Calculated properties

## NaAlS₂ (C2)
DFT-LDA results
cell volume per atom: 30.7 A^3/atom

## MgAl₄ (I4/m)
DFT-LDA results
cell volume per atom: 16.8 A^3/atom

## Ga₂Al₂N₃P (Cmm2)
DFT-LDA results
cell volume per atom: 12.9 A^3/atom

## ordered Hf₂Zr₀.₅Ti₀.₅N₂ (P2/m)
r²SCAN results
cell volume per atom: 13.5 A^3/atom

## TiRu₃ (Pm-3m)
GGA-PBEsol results
cell volume per atom: 13.8 A^3/atom

## CdAt₂ (P4₂/nmc)
r²SCAN+D4 results
cell volume per atom: 44.5 A^3/atom

## Sr₂AuO₂Cl (R-3m)
PET-OMAD-S (machine-learned potential) results
cell volume per atom: 21.6 A^3/atom

## CsAlSi (P6₃/mmc)
GGA-PBEsol results
cell volume per atom: 31.8 A^3/atom